Computed values

When CrRuAs (space group Pnma, orthorhombic) is calculated with r²SCAN, the elastic constant (C44) is 83.6 GPa, the elastic constant (C55) is 98.5 GPa and the elastic constant (C66) is 79.7 GPa.
We ran r2SCAN+U on BaMnCr₂O₈ (space group P-3m1, trigonal) and found that its elastic constant (C11) is 108 GPa, its elastic constant (C12) is 54.9 GPa, its elastic constant (C13) is 40.0 GPa, its elastic constant (C33) is 82.0 GPa, its elastic constant (C44) is 24.6 GPa and its elastic constant (C14) is 10.0 GPa.
We ran r2SCAN+rVV10 on C19H17N (space group P21) and found that its elastic constant (C11) is 15.8 GPa, its elastic constant (C12) is 9.4 GPa, its elastic constant (C13) is 9.0 GPa, its elastic constant (C22) is 12.0 GPa, its elastic constant (C23) is 9.9 GPa and its elastic constant (C33) is 12.4 GPa.
When HfPt₆Sn (space group P4/mmm, tetragonal) is calculated with r²SCAN, the elastic constant (C11) is 318 GPa, the elastic constant (C12) is 190 GPa, the elastic constant (C13) is 187 GPa, the elastic constant (C33) is 307 GPa, the elastic constant (C44) is 93.3 GPa and the elastic constant (C66) is 108 GPa.